Crystal, Space group, Method, Refractive index at long wavelengths, Electronic permittivity, Refractive index at 589 nm, Birefringence at long wavelengths, Birefringence at 589 nm, Onset of direct absorption at 1 per μm [eV]
aluminum tin selenide Al2SnSe4, No. 87, r2SCAN+rVV10 shifted to the HSE06 gap, 2.77, 7.70, 2.89, 0.278, 0.046, 1.52